We ran PBE on Sc3InN4 (C2/m) (at 3 GPa) and found that its maximum first-shell bond length around scandium is 2.284 Å and its volumetric change is -1.532 %.

When ScPb₂NbO₆ (#25) (under biaxial strain of -1.5% in the (010) plane) is calculated with PBE, the maximum first-shell bond length around scandium is 2.175 Å and the ε⊥ (normal to the (010) plane) is 1.082 %.

When Sc₇Cl₁₀ (#12) (under biaxial strain of -0.5% in the (001) plane) is calculated with PBEsol, the maximum first-shell bond length around scandium is 2.657 Å and the ε⊥ (normal to the (001) plane) is 0.344 %.

We ran PBE on ScTaGe₄ (#22) (-0.8% [100] uniaxial strain) and found that its maximum first-shell bond length around scandium is 3.000 Å and its average transverse strain is 0.142 %.

When YScSi₂O₇ (#5) (under biaxial strain of +0.5% in the (001) plane) is calculated with PBE, the maximum first-shell bond length around scandium is 2.162 Å and the ε⊥ (normal to the (001) plane) is -0.518 %.

When orthorhombic perovskite LaScO₃ (under biaxial strain of -2% in the (001) plane) is calculated with PBEsol, the maximum first-shell bond length around scandium is 2.092 Å and the ε⊥ (normal to the (001) plane) is 1.680 %.

When ScZrGa₂ (#47) (under biaxial strain of -2% in the (001) plane) is calculated with PBEsol, the maximum first-shell bond length around scandium is 3.099 Å and the ε⊥ (normal to the (001) plane) is 2.364 %.

When ordered Sc₀.₈In₀.₂N (#71) (under biaxial strain of +1.6% in the (010) plane) is calculated with PBE, the maximum first-shell bond length around scandium is 2.327 Å and the ε⊥ (normal to the (010) plane) is -1.029 %.